Calculated properties

HSE run on Ti4SnSiC2 [P-6m2], +1% uniaxial strain along [11-20] finished: calculated band gap Eg = 0.00 eV
DFT-LDA run on PtSbSe [Pmn2₁] finished: bulk elastic modulus = 122 GPa
GGA-PBEsol run on Pb5Cd2Se2Te5 [R3m] (remark: doubtful: the gap is so narrow that the bands may be inverted) finished: CBM effective mass = 0.14 m₀
r²SCAN run on AlNi₂V [P4/mmm], +1% (001) biaxial strain (remark: without LO-TO splitting) finished: top zone-centre optical mode = 337 cm-1